Calculated properties

Sn2Se3 (Pnma) by GGA-PBE -> density 5.48 g/cm³, energy above competing phases 6 meV/atom, cohesive energy 3.22 eV/atom